First-principles data

r2SCAN+U run on Co₂Fe₃V(PO₄)₆ [#1] finished: formation energy = -2.2 eV per atom
r2SCAN+U run on BaFeCr₂O₈ [#12] finished: formation energy = -2.1 eV per atom
r2SCAN run on Zn5Ga [Cmmm] finished: formation energy = 0.1 eV per atom
r2SCAN run on Cu₂MnAlSe₄ [#82] finished: formation energy = -0.7 eV per atom